SnGe$_{4}$Si$_{2}$ [P$\bar{1}$, #2] / r²SCAN / D$_{calc}$: 4.71 g cm⁻³ / energy relative to competing phases: 46 meV per atom / cohesive energy E$_{c}$: 3.97 eV per atom
FeGa$_{2}$Al [P$\bar{4}$2$_{1}$m, #113] / r²SCAN / D$_{calc}$: 5.98 g cm⁻³ / energy relative to competing phases: -3 meV per atom / cohesive energy E$_{c}$: 3.63 eV per atom
Co$_{2}$P [Pnma, #62] / r²SCAN / D$_{calc}$: 7.75 g cm⁻³ / energy relative to competing phases: 50 meV per atom / cohesive energy E$_{c}$: 4.69 eV per atom / electronic DOS g(E$_{F}$): 0.25 per eV per atom [lab value: density 7.55 g/cm³ (theoretical density)]
TlCu$_{3}$O$_{2}$ [P$\bar{3}$m1, #164] / r²SCAN+U / D$_{calc}$: 7.22 g cm⁻³
AgBi$_{4}$Rh$_{7}$SnSe$_{11}$ [R3, #146] / r²SCAN+rVV10 / D$_{calc}$: 9.05 g cm⁻³ / cohesive energy E$_{c}$: 4.12 eV per atom
antiperovskite Mn$_{4}$N [Pm$\bar{3}$m, #221] / r²SCAN / D$_{calc}$: 6.19 g cm⁻³ / energy relative to competing phases: -17 meV per atom / cohesive energy E$_{c}$: 3.85 eV per atom / electronic DOS g(E$_{F}$): 0.44 per eV per atom [lab value: density 6.789 g/cm³ (X-ray density)]
CaRe$_{2}$Ge$_{2}$ [I4/mmm, #139] / r²SCAN / D$_{calc}$: 10.20 g cm⁻³ / energy relative to competing phases: 220 meV per atom / cohesive energy E$_{c}$: 5.10 eV per atom / electronic DOS g(E$_{F}$): 0.65 per eV per atom
Ca$_{4}$TlPb$_{3}$ [R$\bar{3}$m, #166] / r²SCAN / D$_{calc}$: 6.88 g cm⁻³ / energy relative to competing phases: 9 meV per atom / cohesive energy E$_{c}$: 2.98 eV per atom / electronic DOS g(E$_{F}$): 0.49 per eV per atom
Hf$_{6}$Ti$_{3}$Ta$_{3}$WAl$_{8}$ [Cmm2, #35] / GGA-PBEsol / D$_{calc}$: 9.82 g cm⁻³ / energy relative to competing phases: 42 meV per atom / electronic DOS g(E$_{F}$): 0.67 per eV per atom
Ta6Bi2O [P-4m2] / r²SCAN+rVV10 / D$_{calc}$: 15.74 g cm⁻³ / energy relative to competing phases: 310 meV per atom / cohesive energy E$_{c}$: 6.63 eV per atom / electronic DOS g(E$_{F}$): 0.30 per eV per atom
MgZnO2 [P-6m2] / r²SCAN / D$_{calc}$: 4.53 g cm⁻³ / cohesive energy E$_{c}$: 4.46 eV per atom
zinc-blende AlN / r²SCAN / D$_{calc}$: 3.27 g cm⁻³ / energy relative to competing phases: 24 meV per atom / cohesive energy E$_{c}$: 5.81 eV per atom [lab value: AlN (hexagonal, P63mc): density 3.26 g/cm³ (theoretical); AlN (wurtzite, P63mc): cohesive energy 5.83 eV per atom]